- W4Ru3 (R3m), on the lattice of W4Mo3: r2SCAN electronic density of states near the Fermi level (within about 0.2 eV) 0.851 states/eV per atom